Computed values

Cu2InAlTe4 (copper indium aluminum telluride) [I-4], Hg-for-In substitution, on 1 of 5 sublattice sites by TM (remark: doubtful: it includes the strain energy of another functional's geometry) => substitution energy 0.6 eV
double perovskite TaInBa2O6 by r2SCANh => calculated widest gap near the Fermi level 5.673 eV, calculated gap between filled and empty levels 5.673 eV
La3Pd3Ge (lanthanum palladium germanide) [Imm2], (010)-oriented surface, thickness t = 6.5 Å by PBEsol => density of states within about 0.2 eV of the Fermi level 0.710 states/eV per atom
tetragonal zircon BiVO4 [I41/amd], W substituting for V, 1 in 6 by HLE17 => net spin moment of the cell 0.990 μB, largest spin moment on one atom 0.517 μB
intermetallic CaYAuSn [F-43m] by PET-MAD-S 1.6 (machine-learned potential) => bulk modulus 61 GPa
intermetallic VPd(100) surface [P4/nmm], thickness t = 13.8 Å by PBEsol => density of states within about 0.2 eV of the Fermi level 1.180 states/eV per atom
Rb4AuBr3 (rubidium gold bromide) [Cmmm], neutral Rb vacancy (next to 1 Au and 5 Br), 32-atom host supercell by HLE16 => net spin moment of the cell 1.001 μB, largest spin moment on one atom 0.202 μB
NbMoN [P3m1], (11-20) surface, 7.7 Å film by r²SCAN => work function 3.7 eV
Ta2BaSe5S [Cm] by HSE06 => energy of formation -1.1 eV/atom
ScAg2Sb (scandium silver antimonide) [P4/mmm], neutral Sb vacancy, 32-atom cell, chemical potentials of the pure elements by r2SCAN+SOC (remark: doubtful: it includes the strain energy of another functional's geometry) => defect formation energy 2.5 eV
UMoN4 (uranium molybdenum nitride) [P4/mmm] by SevenNet-0 (machine-learned potential) => highest zone-centre vibration of the computed cell 680.4 cm⁻¹
intermetallic Mg3La2Co2 [C2/m] by PBEsol => calculated band gap 0.0 eV
sigma-Ni2P2O7(010) surface, thickness t = 4.9 Å by r²SCAN (remark: not the ground state) => calculated band gap 1.9 eV
intermetallic TiWCo3Al3 [P-4m2], neutral Ti vacancy, 32-atom host supercell by r²SCAN => mean outward shift of the defect site's first shell of neighbours -0.047 Å, largest shift of a host atom 0.178 Å
La2Au4GaGe3 (lanthanum gold gallium germanide) [C222], Si-for-Ge substitution (4-fold site), on 1 of 9 sublattice sites by r²SCAN => substitution energy 0.0 eV
TiMoN (titanium molybdenum nitride) [P4/nmm], (100)-oriented surface, thickness t = 6.1 Å by r²SCAN => density of states within about 0.2 eV of the Fermi level 0.898 states/eV per atom
Rh2B (rhodium boride) [Pnma], (010)-oriented surface, thickness t = 3.8 Å by HSE06 (remark: doubtful: it includes the strain energy of another functional's geometry) => surface energy 1.8 J/m2
reidite (ZrSiO4) by HSE12s => calculated widest gap near the Fermi level 6.341 eV, calculated gap between filled and empty levels 6.341 eV; vs measured: ZrSiO4 (body-centred tetragonal, I41/amd): band gap = 6.5 eV (approximate)
Al2In2Cu4S6TeSe [P1] by r²SCAN => hole mass (harmonic mean over directions) 0.488 m_e, energy of mixing from Cu2InAlS3Se and Cu2InAlS3Te in the P1 structure 3.268 meV/atom
Sc2I3 (scandium iodide) [C2/m], Ti-for-Sc substitution (4-fold site), doped with 25% titanium by PBEsol+DMFT => largest lasting moment of a d shell in the paramagnet 1.076 μB, largest instantaneous moment of a d shell 1.756 μB
intermetallic Y3Ir2NiAl3 [P31m], neutral Al self-interstitial, 27-atom host supercell by PBEsol => density of states within about 0.4 eV of the Fermi level 0.550 states/eV per atom
intermetallic Nb3WMo4 [P4/mmm] by PBEsol => density of states within about 0.4 eV of the Fermi level 0.573 states/eV per atom
NaLi2Sb (sodium lithium antimonide) [Fm-3m] by r²SCAN => volume 20 Å³/atom
Mg3V2O8 (magnesium vanadium oxide) [Cmce], In-for-Mg substitution (site 2 of 2), on 1 of 6 sublattice sites by TASK => net spin moment of the cell 1 μB, largest spin moment on one atom 0.499 μB